Calculations on a (110)-oriented Nb3CN2 surface (space group #4) (d_slab = 8.8 Å) with r²SCAN yield a surface energy σ of 2.88 J/m2.
With HSE, we obtain for a Lu substitutional on Y in Mg3Y3CuSi2 (space group #189) (1 out of 9) a DOS within ~0.4 eV of E_F of 0.258 states/eV per atom.
Calculations on Ru2CoPtAl4 (space group #65) with GGA-PBEsol yield a DOS within ~0.4 eV of E_F of 0.440 states/eV per atom, a spin polarization P close to the Fermi level of 0.16 % and a max. atomic spin moment m_s of 0.110 Bohr magnetons.
With HSE06+D3(BJ), we obtain for HfZrS2Te2 (space group C2/m) (remark: doubtful: it includes the strain energy of another functional's geometry) a formation energy per atom of -1.39 eV/atom.
With DFT-LDA, we obtain for a neutral S vacancy (site 3 of 4) in ZrTi2SnS8 (space group #10) (24-atom cell, chemical potentials of the pure elements) (remark: doubtful: it includes the strain energy of another functional's geometry) a formation energy of 1.77 eV.
With PET-OMAD-S (machine-learned potential), we obtain for a Sb substitutional on Pb (9-fold site) in Sr5Pb3F (space group #69) (1 out of 12) an energy of substitution of -1.23 eV.
With HSE, we obtain for an Y substitutional on Ba (8-fold site) in Ba3Zn2Sn2 (space group #12) (1 out of 12) a DOS within ~0.4 eV of E_F of 0.490 states/eV per atom.
Calculations on a Sn substitutional on Al in CoAl2 (space group #123) (1 out of 16) with GGA-PBEsol yield a DOS within ~0.4 eV of E_F of 0.480 states/eV per atom.
With PET-OMAD-S (machine-learned potential), we obtain for HfTiW2As4 (space group Cm) a B_0 of 147 GPa.
Calculations on LaCrF6 (space group #225) with optPBE-vdW yield a formation energy per atom of -3.53 eV/atom.
With r²SCAN, we obtain for MnFe2PdNi2 (space group #123) a unit-cell parameter a of 2.685 Å, a unit-cell parameter c of 10.34 Å, a mass per unit volume of 8.696 g cm⁻³, a mean distance to the closest neighbouring atom of 2.537 Å and a minimum interatomic distance of 2.509 Å.
Calculations on Fe substituting for Ag in Ag2CdGeS4 (space group Pmn21) (1 in 8) with r²SCAN yield a net μ_spin per cell of 3.074 Bohr magnetons and a max. atomic spin moment m_s of 2.912 Bohr magnetons.